Mg2Sn3 (space group Imma) / r²SCAN / plasma frequency: 7.58 eV / rms Fermi velocity: 11.6 ×10⁵ m/s / resistivity times mean free path: 10.8 ×10⁻¹⁶ Ω m² / lowest plasma frequency: 7.11 eV / highest plasma frequency: 8.08 eV / resistivity times mean free path along best axis: 9.64 ×10⁻¹⁶ Ω m²
Li4BiCuO6 (space group C2) / r2SCAN shifted to the HSE06 gap / refractive index at 589 nm (nearly perpendicular to the ab plane): 2.23 / refractive index at 589 nm (at 8° from a): 2.33 / refractive index at 589 nm (along b): 2.34
TlLaI (space group R-3m) / r2SCAN+rVV10 / energy of formation: -1.12 eV per atom
CuGa2Al (space group P21/m) / r²SCAN / electrons per atom (filled shells, Al 3p): 1.9 / band centre from the Fermi level (filled shells, Al 3p): -4.39 eV